Computed values

CdZn3O4 [Cm] was studied in PBE+D3(BJ), where its average electron effective mass equals 0.10 mₑ.

Al6N5P [Cm] was studied in PBEsol+D3, where its average electron effective mass equals 0.27 mₑ.

GaAlN2 [P4/mmm] was studied in DFT (PBEsol), where its unit-cell parameter a equals 2.926 Å, its unit-cell edge length c equals 4.142 Å, its mass density equals 5.840 g/cm^3 and its mean distance to the closest neighbouring atom equals 2.069 Å.

RuAl2 [I4/mmm] (-0.5% biaxial strain in the (001) plane) was studied in optB88-vdW, where its lowest q = 0 optical phonon frequency ν_opt (minus sign if imaginary) equals 241.6 cm-1.

B4N3P [P-6m2] was studied in PET-MAD-S 1.6+D3(BJ) (machine-learned potential), where its atomic volume equals 11.4 A^3/atom.

In2PAs [P3m1] was studied in HSE06 hybrid DFT, where its calculated electronic band gap equals 0.63 eV.

AuNa4KSb2 [R-3m] was studied in DFT (PBEsol), where its mass density equals 4.129 g/cm^3, its mean distance to the closest neighbouring atom equals 3.016 Å, its unit-cell parameter a equals 5.324 Å, its unit-cell edge length c equals 28.09 Å and its mean bond length between the Au site and its 2 nearest neighbours equals 2.622 Å.

SnZnNiCo [P4mm] ((001) in-plane biaxial strain of -1.2%) was studied in DFT (PBE), where its calculated electronic band gap equals 0.00 eV.

Within HSE06@PBE, Ge6TeSe5 [Cm] (-1.2% uniaxial strain along [001]) (remark: doubtful: the step to a band edge, which was taken from another method's bands, may not hold here) is found to have a calculated electronic band gap of 0.29 eV.

Within MEAM (force field), Al7Pt3 [Im-3m] ((110) in-plane biaxial strain of -2%) (remark: doubtful: the cells may differ in a second way, such as a distortion that only some of them made, so their differences needn't come from the stated change) is found to have an E(ε) − E(0) of -98.34 meV/atom and a mean in-plane stress σ_∥ (positive = tensile) of 1.464 GPa.

SnGaCo2 [P4/mmm] (at 3 GPa) was studied in DFT (PBE), where its unit-cell parameter a equals 3.014 Å, its unit-cell edge length c equals 5.999 Å, its mass density equals 9.336 g/cm^3, its mean distance to the closest neighbouring atom equals 2.576 Å, its minimum distance from Sn to its nearest neighbors equals 2.669 Å and its distance from tin to the furthest atom in its first coordination sphere equals 3.014 Å.

Within DFT (PBE), CrWNb2N4 [Amm2] (+2% biaxial strain parallel to (001), zero out-of-plane strain) is found to have a D(E) averaged from about 0.2 eV below to about 0.2 eV above E_F of 0.374 states/eV per atom, a DOS spin polarization near E_F of 70.58 % and a maximum spin magnetic moment on a single atom of 1.858 μB.